DFT results

1. orthorhombic titanium tin oxide (TiSn<sub>3</sub>O<sub>8</sub>) in Immm, #71: derived from HSE06, and from the study of doping limits (r2SCAN, against HSE06's band edges) energy span from the hole-doping limit to the electron-doping limit 3.63 eV
2. Ga7AlAs8 in F-43m: derived from HSE06, and from the study of doping limits (r2SCAN, against HSE06's band edges) energy span from the hole-doping limit to the electron-doping limit 2.39 eV
3. Ag2CuAsO4 in P1: derived from HSE06, and from the study of doping limits (r2SCAN, against HSE06's band edges) energy span from the hole-doping limit to the electron-doping limit 1.33 eV
4. Ca2Ta2O7 in Fd-3m: derived from HSE06, and from the study of doping limits (r2SCAN, against HSE06's band edges) energy span from the hole-doping limit to the electron-doping limit 2.80 eV
5. orthorhombic InS: derived from HSE06, and from the study of doping limits (r2SCAN+rVV10, against HSE06's band edges) energy span from the hole-doping limit to the electron-doping limit 2.01 eV
6. scheelite-type SrCrO<sub>4</sub>: derived from HSE06, and from the study of doping limits (r2SCAN, against HSE06's band edges) energy span from the hole-doping limit to the electron-doping limit 2.76 eV
7. triclinic Ag1 Ge2 Te3 in P-1, #2: derived from HSE06, and from the study of doping limits (r2SCAN+rVV10, against HSE06's band edges) energy span from the hole-doping limit to the electron-doping limit 0.08 eV
8. trigonal lithium strontium selenide (Li<sub>2</sub>SrSe<sub>2</sub>) in P-3m1, #164: derived from HSE06, and from the study of doping limits (r2SCAN+rVV10, against HSE06's band edges) energy span from the hole-doping limit to the electron-doping limit 3.43 eV
9. ordered chalcopyrite ZnSnP<sub>2</sub>: derived from HSE06, and from the study of doping limits (r2SCAN+rVV10, against HSE06's band edges) energy span from the hole-doping limit to the electron-doping limit 1.47 eV
10. tetragonal lithium magnesium indium telluride (LiMg<sub>2</sub>InTe<sub>4</sub>) in I-42m, #121: derived from HSE06, and from the study of doping limits (r2SCAN, against HSE06's band edges) energy span from the hole-doping limit to the electron-doping limit 1.06 eV
11. orthorhombic zinc vanadium nitride (Zn<sub>2</sub>VN<sub>3</sub>) in Cmc2<sub>1</sub>, #36: derived from HSE06, and from the study of doping limits (r2SCAN+rVV10, against HSE06's band edges) energy span from the hole-doping limit to the electron-doping limit 1.74 eV
12. orthorhombic ordered AlSb<sub>0.25</sub>P<sub>0.75</sub> in Amm2, #38: derived from HSE06, and from the study of doping limits (r2SCAN+rVV10, against HSE06's band edges) energy span from the hole-doping limit to the electron-doping limit 2.66 eV
13. Zn2Ge2AsP3 in C2: derived from HSE06, and from the study of doping limits (r2SCAN, against HSE06's band edges) energy span from the hole-doping limit to the electron-doping limit 1.52 eV
14. monoclinic Cu2 Ga2 Se3 Te1 in C2, #5: derived from HSE06, and from the study of doping limits (r2SCAN, against HSE06's band edges) energy span from the hole-doping limit to the electron-doping limit 1.05 eV
15. tetragonal copper mercury aluminum telluride (CuHg<sub>2</sub>AlTe<sub>4</sub>) in I-42m, #121: derived from HSE06, and from the study of doping limits (r2SCAN, against HSE06's band edges) energy span from the hole-doping limit to the electron-doping limit 0.56 eV
16. rhombohedral Al1 As1 Ga1 P1 in R3m, #160: derived from HSE06, and from the study of doping limits (r2SCAN, against HSE06's band edges) energy span from the hole-doping limit to the electron-doping limit 2.72 eV
17. NaCl-type CaTe: derived from HSE06, and from the study of doping limits (r2SCAN, against HSE06's band edges) energy span from the hole-doping limit to the electron-doping limit 3.95 eV
18. spinel Y<sub>2</sub>MgTe<sub>4</sub>: derived from HSE06, and from the study of doping limits (r2SCAN+rVV10, against HSE06's band edges) energy span from the hole-doping limit to the electron-doping limit 2.04 eV
19. rhombohedral potassium erbium telluride (KErTe<sub>2</sub>) in R-3m, #166: derived from HSE06, and from the study of doping limits (r2SCAN+rVV10, against HSE06's band edges) energy span from the hole-doping limit to the electron-doping limit 3.19 eV
20. tetragonal potassium magnesium arsenide (KMgAs) in P4/nmm, #129: derived from HSE06, and from the study of doping limits (r2SCAN+rVV10, against HSE06's band edges) energy span from the hole-doping limit to the electron-doping limit 3.00 eV
21. orthorhombic barium indium oxide (Ba<sub>2</sub>In<sub>2</sub>O<sub>5</sub>) in Ima2, #46: derived from HSE06, and from the study of doping limits (r2SCAN, against HSE06's band edges) energy span from the hole-doping limit to the electron-doping limit 2.29 eV
22. monoclinic N2 S1 Te2 Y4 in C2/m, #12: derived from HSE06, and from the study of doping limits (r2SCAN+rVV10, against HSE06's band edges) energy span from the hole-doping limit to the electron-doping limit 2.04 eV
23. orthorhombic copper aluminum tin sulfide (CuAlSnS<sub>4</sub>) in Imma, #74: derived from HSE06, and from the study of doping limits (r2SCAN+rVV10, against HSE06's band edges) energy span from the hole-doping limit to the electron-doping limit 1.00 eV
24. chalcopyrite AgAlS<sub>2</sub>: derived from HSE06, and from the study of doping limits (r2SCAN, against HSE06's band edges) energy span from the hole-doping limit to the electron-doping limit 2.07 eV